Simulation summary

Ba$_2$HfO$_4$ (space group I4/mmm)
functional: r2SCAN+U, at the ground state's structure
estimated depth of the Ce³⁺ 5d level below the conduction band edge: -0.02 eV

BaLaGa3O7 (space group Cmm2)
functional: PBEsol, at the ground state's structure
estimated depth of the Ce³⁺ 5d level below the conduction band edge: -0.56 eV

Y$_2$Si$_4$CN$_6$ (space group P2$_1$/c)
functional: r2SCAN+U, at the ground state's structure
estimated depth of the Ce³⁺ 5d level below the conduction band edge: 0.61 eV

BaLa$_2$ZnO$_5$ (space group I4/mcm)
functional: r2SCAN+U, at the ground state's structure
estimated depth of the Ce³⁺ 5d level below the conduction band edge: 0.12 eV

Sr$_4$Al$_6$O$_{12}$Te sodalite
functional: r2SCAN+U, at the ground state's structure
estimated depth of the Ce³⁺ 5d level below the conduction band edge: 0.25 eV

Ba$_2$Zn$_2$(AsO$_4$)$_2$(TeO$_3$) (space group P2$_1$/c)
functional: r2SCAN+U, at the ground state's structure
estimated depth of the Ce³⁺ 5d level below the conduction band edge: 0.32 eV

Gd2OSe2 (space group Pnma)
functional: PBEsol, at the ground state's structure
estimated depth of the Ce³⁺ 5d level below the conduction band edge: 0.08 eV

NaLuS$_2$ (sodium lutetium sulfide) (space group R$\bar{3}$m)
functional: PBEsol, at the ground state's structure
estimated depth of the Ce³⁺ 5d level below the conduction band edge: 0.35 eV

monoclinic lanthanum oxyorthosilicate
functional: r2SCAN+U, at the ground state's structure
estimated depth of the Ce³⁺ 5d level below the conduction band edge: 0.50 eV

RbLuO$_2$ (space group R$\bar{3}$m)
functional: PBEsol, at the ground state's structure
estimated depth of the Ce³⁺ 5d level below the conduction band edge: 0.36 eV

BaY2O4 (space group Pnma), site: Ba
functional: r2SCAN+U, at the ground state's structure
estimated depth of the Ce³⁺ 5d level below the conduction band edge: 0.53 eV

ordered GdI$_{0.5}$Cl$_{2.5}$ (space group Pm)
functional: PBEsol, at the ground state's structure
estimated depth of the Ce³⁺ 5d level below the conduction band edge: 0.72 eV

BaLa3Sc4O11(OH) (space group Pm)
functional: r2SCAN+U, at the ground state's structure
estimated depth of the Ce³⁺ 5d level below the conduction band edge: 0.27 eV

LiGdO$_2$ (space group Pnma)
functional: PBEsol, at the ground state's structure
estimated depth of the Ce³⁺ 5d level below the conduction band edge: 0.57 eV

Rb$_2$SrBr$_4$ (space group Pbam)
functional: r2SCAN+U, at the ground state's structure
estimated depth of the Ce³⁺ 5d level below the conduction band edge: 1.68 eV

YP$_3$O$_9$ (yttrium metaphosphate) (space group Cc)
functional: r2SCAN+U, at the ground state's structure
estimated depth of the Ce³⁺ 5d level below the conduction band edge: 1.11 eV